DFT results

With DFT-PBEsol, we obtain for neutral Pd on the Fe site (site 1 of 4) in Fe15Pd in Pm-3m, cubic (32-atom cell, Fe-rich growth conditions) a defect formation energy of 0.2 eV.
Calculations on neutral Zn on the Cd site (site 1 of 2) in Cd3ZnS4 in Amm2, orthorhombic (vs. pure elements, 32 atoms/cell) with DFT-r2SCAN yield a defect formation energy of -0.2 eV.
Calculations on neutral In on the Ba site in BaZnIn3 in I4mm, tetragonal (vs. pure elements, 25 atoms/cell) with DFT-PBEsol yield a defect formation energy of 2.7 eV.
Calculations on a neutral Ca vacancy (next to 10 Ca and 2 Mg) in Ca5Mg in P-62m (36-atom cell, Mg-rich) with DFT (LDA) (remark: doubtful: it includes the strain energy of another functional's geometry) yield a defect formation energy of 1.2 eV.
Calculations on a neutral vacant Al site (site 1 of 2) in Ga3Al4N7 in C2/m, monoclinic (vs. pure elements, 42 atoms/cell) with PET-OMat-S (machine-learned potential) yield a defect formation energy of 6.7 eV.
With r²SCAN+D3(BJ), we obtain for a neutral In self-interstitial in In6AlAs5Sb2 in P1, triclinic (vs. pure elements, 28 atoms/cell) (remark: doubtful) a defect formation energy of 2.8 eV.
Calculations on a neutral S vacancy (next to 1 Cu, 2 In and 1 Sn) in AgCuIn2Sn2S8 in Imm2 (28-atom cell, from the pure elements) with DFT-HSE06 (remark: doubtful: it includes the strain energy of another functional's geometry) yield a defect formation energy of 2.1 eV.
With DFT (LDA), we obtain for a neutral Ti-on-Pd antisite in TiPdZnAl in F-43m (32-atom cell, from the pure elements) a defect formation energy of 1.2 eV.